DFT results

Compound, Symmetry, Theory, Result
Cs2Ac2Ti3O10, I4/mmm, HSE06, theoretical least direct gap 3.52 eV; theoretical band gap with spin-orbit coupling 3.40 eV; theoretical least direct gap with spin-orbit coupling 3.40 eV
KAg2HfCl8 (potassium silver hafnium chloride), P-1, r²SCAN+rVV10, field gradient Vzz (K) -2.12 ×10²¹ V/m²; field gradient's asymmetry (K) 0.54; quadrupole coupling size (K) 3.10 MHz; highest NQR line (K) 1.62 MHz; field gradient Vzz (Ag) -6.69 ×10²¹ V/m²; field gradient's asymmetry (Ag) 0.70